Computed values

Formula, Symmetry, System, Method, Remark, Result
YNb2Ru3, P4/mmm, -, r2SCAN+SOC, -, calculated energy gap 0.00 eV
MnO6Y2Zn, No. 12, "vanadium atom occupying a Mn lattice site, 1 in 4", DFT (r2SCAN), doubtful, calculated maximum gap around the Fermi energy 1.401 eV
C6Si5Sn, No. 115, "V_Sn⁰ defect, 48-atom cell, from the pure elements", PET-OMat-S (machine-learned potential), -, formation energy E_f 4.09 eV
ilmenite NiTiO3, R-3, "Mo substituting for Ni, 1 in 8", hybrid DFT (HSE06), not the ground state; doubtful, calculated maximum gap around the Fermi energy 1.753 eV
In2Rh, -, "(10-10) film, about 13 Å thick, with Mg for the outermost In", hybrid DFT (HSE06), -, electronic density of states near the Fermi level (within about 0.2 eV) 0.317 states/eV per atom
LiNbOsSn, F-43m, "(110) surface, 6.7 Å film", vdW-DF3-opt1, doubtful: it includes the strain energy of another functional's geometry, γ_surf 2.13 J m-2
ZrSnS3Se, Pmn21, "sheet, 2 layers", HSE06+D3, -, ⟨d_NN⟩ 2.567 Å; distance between the outermost atomic planes 9.293 Å; average interlayer distance d 6.223 Å
C15 TiCo2, Fd-3m, -, PBEsol+DMFT, -, largest long-lived d-shell local moment in the paramagnetic state 0.220 Bohr magnetons; largest instantaneous d-electron local moment 1.633 Bohr magnetons
Ga5As3Te3, Pmm2, "neutral Te vacancy (3-fold site), 66-atom cell, from the pure elements", PET-MAD-S 1.6 (machine-learned potential), -, formation energy E_f 2.80 eV
ScSe8Zr4, No. 166, "Ar_i⁰ defect, 26-atom cell", HSEsol, -, electronic density of states near the Fermi level (within about 0.4 eV) 0.330 states/eV per atom
AlBa2Te4, No. 11, "Br_Te defect (site 1 of 3), 1 in 16", DFT (r2SCAN), doubtful, substitutional energy -0.92 eV
AlCuRh14, No. 123, "Al_Rh⁰ defect (site 3 of 5), 32-atom cell, from the pure elements", hybrid DFT (HSE06), doubtful: it includes the strain energy of another functional's geometry, formation energy E_f -1.97 eV
C3Ti2W2, No. 160, "W_Ti⁰ defect (6-fold site), 28-atom cell", rev-vdW-DF2, -, electronic density of states near the Fermi level (within about 0.4 eV) 0.407 states/eV per atom
AgF2(101) surface, No. 140, 11.1 Å film, r2SCAN-L, doubtful: it includes the strain energy of another functional's geometry, γ_surf 0.46 J m-2
As2CuZr6(10-10) surface, No. 189, 6.4 Å film, optPBE-vdW, doubtful: it includes the strain energy of another functional's geometry, γ_surf 1.75 J m-2
C4HfMoNb2(010) surface, No. 12, 7.9 Å film, PET-MAD-S 1.6 (machine-learned potential), -, γ_surf 3.35 J m-2
As2O6Ra, No. 162, -, hybrid DFT (HSE06), -, lattice constant a 4.896 Å; unit-cell parameter c 6.031 Å; density 6.258 g/cm3; ⟨d_NN⟩ 1.936 Å; minimum atomic pair distance r_min 1.835 Å
As2BaRu2, -, "(101) film, about 8 Å thick (on the ordered crystal's own axes), with Bi for the outermost As", DFT (PBEsol), -, work function φ 4.18 eV
Cs2ZnCl3F2, Amm2, -, DFT (r2SCAN), -, enthalpy of formation -1.96 eV/atom
In6N5As, P31m, "neutral As-on-In antisite (site 2 of 3), 36-atom cell, from the pure elements", MS-B86bl, doubtful: it includes the strain energy of another functional's geometry, formation energy E_f 1.65 eV
Co2FeNi4Pd, No. 115, -, DFT (r2SCAN), -, electronic density of states near the Fermi level (within about 0.4 eV) 0.776 states/eV per atom; electron spin polarization in an energy window around E_F -64.83 %; largest local spin magnetic moment μ_spin 3.050 Bohr magnetons
CdC4N2H4Cl2(100) surface, No. 12, 17.3 Å film, hybrid DFT (HSE06), -, calculated energy gap 3.86 eV
Mg5Se4Te, No. 87, -, hybrid DFT (HSE06), -, enthalpy of formation -1.29 eV/atom
Ni3In, P63/mmc, "Sb substituting for In, 1 in 6", PET-OMat-S (machine-learned potential), -, substitutional energy -0.39 eV
CaAl3Ge, P1, "As substituting for Ge, 20% As", hybrid DFT (HSE06), doubtful, electronic density of states near the Fermi level (within about 0.4 eV) 0.350 states/eV per atom
BaIn2PtRh, No. 129, "V_Rh⁰ defect, 30-atom cell, from the pure elements", DFT-LDA, doubtful: it includes the strain energy of another functional's geometry, formation energy E_f 0.60 eV
Ag3Au2Zn6(100) surface, No. 12, 6.2 Å film, DFT-LDA, doubtful: it includes the strain energy of another functional's geometry, γ_surf 0.96 J m-2
Ag5BaZn2(010) surface, No. 71, 3.8 Å film, WC, -, work function φ 3.48 eV
Mo2NbTaW4, No. 115, "V_Ta⁰ defect, 32-atom cell", DFT (r2SCAN), -, electronic density of states near the Fermi level (within about 0.4 eV) 0.559 states/eV per atom
PtTa, No. 51, "V_Ta⁰ defect (site 2 of 2), 24-atom cell, Ta-rich", DFT (PBEsol), -, formation energy E_f 2.59 eV
Ga2HgSe2(010) surface, No. 12, 7.5 Å film, DFT-LDA, -, ionization potential 4.80 eV
NbO3Sr(100) surface, No. 140, 11.3 Å film, N12, -, electronic density of states near the Fermi level (within about 0.2 eV) 0.368 states/eV per atom